Calculated properties

At the RPBE ΔSCF on r2SCAN+rVV10 geometries level, a Cl atom (in C2H6ClSi; bonded to Si, and to Al of the surface) of reacted SiMe2Cl2 (split into C2H6ClSi (on Al and Ni) and Cl (on Al and Ni)) on bare NiAl(110) (coverage 1.08 per nm²) (remark: its lab check passed, but had no case like this; other products may be lower) shows a Cl 2p3/2 BE (vs. EF, one-point calibration to experiment) of 199.15 eV. According to HISS, O vacancy decorated with 2 F atoms near the amorphous HfO2/amorphous InGaZnO4 interface (in the amorphous InGaZnO4, 2.4 Å away from interface 1) (remark: one site in one model; includes a wider rearrangement of the stack; a lower structure may be missing; not checked against measurements) has a passivation energy gain relative to 2 free F atoms (positive = bound), for the Fermi level at EV in a-InGaZnO4 of 1.67 eV, a binding energy of 2 F relative to free atoms (positive = bound), with the Fermi level at midgap of amorphous InGaZnO4 of 5.22 eV and an Eb relative to 2 free F atoms (positive if bound), EF at the CBM of a-InGaZnO4 of 8.77 eV. At the rev-vdW-DF2 level, OH overlayer on W(110) (A = 1.14 nm²) shows a work function for an areal density of 0.9 adsorbates per nm² of 4.60 eV, an adsorbate Bader charge, averaged over the adlayer, at 0.9 adsorbates/nm² of -0.64 e, a work function for an areal density of 3.5 adsorbates per nm² of 4.18 eV, an adsorbate Bader charge, averaged over the adlayer, at 3.5 adsorbates/nm² of -0.61 e, a work function for an areal density of 5.3 adsorbates per nm² of 4.23 eV and an adsorbate Bader charge, averaged over the adlayer, at 5.3 adsorbates/nm² of -0.61 e. At the optB88-vdW//rev-vdW-DF2 level, Si2Cl6 adsorbed on Si-terminated TiSi(210) (axes b < c < a) (remark: the same calculation in rev-vdW-DF2 missed its lab check) shows an adsorption energy ΔE_ads (exothermic negative) of -1.11 eV and a reaction energy to form it from the gases HCl, SiH4 and H2 of -6.02 eV. According to ωB97X-D3(BJ), the MoHBr3···AlH2Br product complex formed by gas-phase ligand exchange between MoBr4 and AlH3 (multiplicity = 3) has an aluminum–bromine distance for the bond that the reaction forms of 2.25 angstrom and a Mayer bond order of the Al–Br bond formed in the reaction of 1.18. At the a mean-field microkinetic model on optB88-vdW//rev-vdW-DF2 (worse than guessing on published processes) level, thermally activated (plasma-free) ALD of NbSi2 on NbSi2(10-12) with Si termination, exposures in the order NbBr5, SiCl4, H2 (doses: 10 Pa for 2 s then 100 Pa for 10 s then 100 Pa for 10 s, with 5 s purges) (remark: this model missed its lab check; some by-products' volatility is assumed; saturation is unsure, as dense layers rebuild the surface; no growth of NbSi2; that may be false, as this functional puts deposition too far uphill; not yet steady; the outcome rests on a by-product's vapour pressure, which is very unsure) shows a net Nb deposition per ALD cycle at 100 °C of 0.00 atoms/nm² and a net Si deposition per ALD cycle at 100 °C of -0.038 atoms/nm². According to optB88-vdW//rev-vdW-DF2, B atom transfer from adsorbed BBB to the Si-terminated C54-TiSi2(111) surface, leaving B2* (remark: not checked against measurements; the surface itself rearranges) has a ΔE of reaction with adsorbates at infinite separation of -0.28 eV. At the DFT-r2SCAN level, the Mg_Si–K_i pair in alpha-quartz silicon dioxide (net charge -1 e) shows a net atomic charge from Bader analysis for one Si atom 3.9 Å from the center of the defect of 3.22 e, a net atomic charge from Bader analysis for one O atom 3.9 Å from the center of the defect of -1.62 e, a net atomic charge from Bader analysis for one Si atom 4.0 Å from the center of the defect of 3.20 e and a net atomic charge from Bader analysis for one Si atom 4.4 Å from the center of the defect of 3.23 e. At the ωB97M-V//PBE0-D3(BJ) level, the gas-phase reaction Rh(EtCp)(CO)2 → Rh(CO)2 + EtCp (remark: not checked against measurements; unsure, as CCSD(T) disagrees) shows a bond-breaking enthalpy at 298 K of 363.7 kJ/mol, a G(products) − G(reactants) at 298 K and 1 bar of 302 kJ/mol, a G(products) − G(reactants) at 500 K and 1 bar of 258 kJ/mol and a G(products) − G(reactants) at 700 K and 1 bar of 215 kJ/mol. According to LAK on r2SCAN geometries, an In atom (bonded to 6 O at 2.10 to 2.40 Å) in amorphous 2:1:1 indium-gallium-zinc oxide (non-defective cell, melt-quench realization 4) (remark: such values missed their lab check, which had only other elements; a learned potential made the glass) has a nuclear quadrupole interaction constant C_Q(¹¹⁵In) of -83 MHz. According to optB88-vdW on rev-vdW-DF2 geometries, an ordered monolayer of the alkyne C6H10 (R-C≡CH → RCC* + ½ H2, R = butyl) on bare Co(0001) (3.81 molecules per nm², 1 per cell) (remark: not checked against measurements; noisy by about 0.05 eV) has a Φ_bare of 5.23 eV. According to vdW-DF2, NO on a TiN(111) slab whose next N layer is fully exchanged for O (coverage 1.08 × 10¹⁴ cm⁻², molecular state) (remark: not checked against measurements; an idealized termination; a bond of the surface opens) has an adsorbate binding energy Eb (more negative = stronger binding) of -1.59 eV. According to DFT-r2SCAN, an In atom (bonded to 5 O; 3.62 Å from the defect) at interstitial H (charge -1; as a hydroxyl; nearest metals Zn at 2.4 Å, In at 2.7 Å, In at 2.8 Å, Zn at 2.9 Å and In at 2.9 Å) in amorphous InGaZnO4 with a low mass density of 4.75 g cm⁻³ (remark: such values missed their lab check, which had only other elements; a learned potential made the glass; metals trap two of the electrons, and in HSE06 such forms are almost never as stable as charge +1; includes a lasting rearrangement of the glass) has a nuclear quadrupole interaction constant C_Q(¹¹⁵In) of -141 MHz and an EFG tensor asymmetry of 0.68. According to ωB97M-V//ωB97X-D3(BJ), the gas-phase fragmentation of TaO2Br⁺ to O⁺ and neutral TaOBr (remark: not checked against measurements; a ground state's spin is unsure) has a dissociation energy at 0 K of 10.27 eV. At the PBEsol (partly with r2SCAN force constants) + T-matrix and Boltzmann transport level, C_O in monoclinic hafnium dioxide (threefold-coordinated O site, -2 charge state, free-carrier scattering neglected, directionally averaged) (remark: the same calculation in r2SCAN missed its lab check on dopants that give free carriers; the defect's scattering is probably a little low; the host's anharmonic force constants fit less well than usual) shows a defect concentration for a 10% reduction in lattice thermal conductivity at 300 K of 4.9e+19 per cm³ and a defect concentration for a 50% reduction in lattice thermal conductivity at 300 K of 8.6e+20 per cm³. At the rev-vdW-DF2//r2SCAN+rVV10 level, the reaction Hf(NMe2)4 → Hf(NMe2)3* + NMe2* (Hf(NMe2)4 = tetrakis(dimethylamido)hafnium) at a full inhibitor layer of butylphosphonic acid (bound by BuPO3H2 + OH* → PC4H10O3* + H2O; 5.6 per nm²) on Cu2O(100) slab with 5.6 bridge-bonded OH per nm² (native Cu oxide model) (supercell area of 1.43 nm²) (remark: not checked against measurements; a surface atom is drawn up, over an unknown barrier; an inhibitor lifts off the surface, over an unknown barrier; from a constrained structure, not a true saddle; includes a rearrangement of the surface; its electronic state is in doubt) shows an ETS − E(separated reactants) of 5.48 eV and an energy barrier with respect to the adsorbed state of 5.97 eV. According to r2SCAN+rVV10, the reaction NH2(surface) + HF(g) → F(surface) + NH3(g) on β-Si3N4(0001) with 6.0 NH2 and 6.0 NH per nm², after replacing 4.0 NH2 per nm² by F (1.50 nm² cell) (remark: not checked against measurements) has a mean reaction energy between zero coverage and this coverage of -1.05 eV and a ΔEr averaged over the coverage interval starting at 2.0 nm⁻² and ending at this coverage of -1.02 eV. According to RPBE//r2SCAN+rVV10, the reaction Mg(C5H5)2(g) + H* → MgC5H5* + C5H6(g) (exchange with a surface group; the molecule's C atom bonds to the surface group's H atom, and the rest of the molecule stays on the surface) at a surface N atom on H/AlN(000-1) (three out of four top-layer atoms carry H, 1.00 nm² simulation cell) (remark: not checked against measurements; crowded by its periodic images) has a ΔE‡ (from an intermediate) of 1.33 eV, a saddle-point energy relative to the separated reactants of 1.85 eV and a reverse barrier relative to an intermediate state of 0.27 eV. At the DFT-HSE06 level, a vacant O site with 2 of the surrounding O atoms replaced by 2 N near the SiO2/InGaZnO4 interface (both amorphous, model 2) (in the amorphous SiO2, 0.4 Å away from interface 1) (remark: one site in one model) shows a net magnetic moment (spin only) in charge state -2 of 0.00 Bohr magnetons. At the ωB97M-V//ωB97X-D3(BJ) level, LaCl2Br⁻(g) → LaCl2(g) + Br⁻(g) (remark: not checked against measurements) shows a dissociation energy at 0 K of 2.86 eV. According to PBEsol on HSE06 geometries, the O_N–F_i pair in gallium(III) nitride (charge +1, spin 1/2, about C1 symmetry, nucleus: Ga with 4 N at 1.89 to 1.95 Å, 1.89 Å from the atom with the most spin) (remark: this charge is never the stable one; the isotropic part lacks core polarization) has an A_iso(⁶⁹Ga) of -88.6 MHz and an axial hyperfine coupling constant b of ⁶⁹Ga (with A∥ = a + 2b) of 1.88 MHz. According to rev-vdW-DF2, *MoOF → *MoO + *F over Mo(321) (remark: this method puts whole depositions too far uphill) has a ΔE of reaction with adsorbates at infinite separation of -0.49 eV. According to r2SCAN+rVV10, the etch step (*C)3Si(OH) + HF(g) + H2O(g) → (*C)3SiF + H2O(g) + H2O(g) (HF replacing OH, with H2O as the proton's relay) on OH/4H-SiC(0001) (1 OH per surface Si site) (in-plane cell area of 0.98 nm²) (remark: this method missed its lab check on barriers; on the hexagonally stacked one of this polytype's two terraces) has a reaction barrier measured from the adsorbed initial state of 1.53 eV, a relative TS energy (separated reactants = 0) of 0.45 eV and a backward barrier from the surface-bound products of 1.72 eV. At the r2SCAN+rVV10//rev-vdW-DF2 level, *AlH(CH3)2F + *RuF4 → *Ru(CH3)F4 + *AlH(CH3)F on Al-terminated RuAl(100) (remark: this method puts whole depositions too far uphill) shows a ΔE of reaction with adsorbates at infinite separation of 0.38 eV.